First-principles data

Compound  Space group  Case  Theory  Result
cubic Ta  Im3̄m  vacancy-trapped boron, B coordinated by 9 Ta  DFT-r2SCAN  smallest ħω of the three localized B modes in a rigid host lattice 20 meV; energy quantum of the second-highest of the three localised boron vibrations with the host held fixed 33 meV; ħω_max of the three B modes (fixed host) 33 meV
Ti5Si3  P63/mcm  B migration by the interstitial mechanism, at the highest saddle for diffusion along [001], B next to 3 Ti and 1 Si  DFT-r2SCAN  lower local-mode energy ħω_⊥ of boron transverse to the path (frozen host) 56 meV; ħω of B (stiffer of two modes perpendicular to the path, fixed host) 93 meV
Ti2N  P42/mnm  interstitial B, another low site, B takes a site of N and pushes that atom out, B next to 6 Ti, host N displaced off the lattice sites, 0.04 Å from the nearest ideal N site  DFT-r2SCAN  smallest ħω of the three localized B modes in a rigid host lattice 67 meV; energy quantum of the second-highest of the three localised boron vibrations with the host held fixed 80 meV; ħω_max of the three B modes (fixed host) 85 meV
cubic HfC  Fm3̄m  interstitial boron atom, B at its preferred site, with 3 C and 1 Hf in its coordination shell  DFT-r2SCAN  smallest ħω of the three localized B modes in a rigid host lattice 81 meV; energy quantum of the second-highest of the three localised boron vibrations with the host held fixed 81 meV; ħω_max of the three B modes (fixed host) 94 meV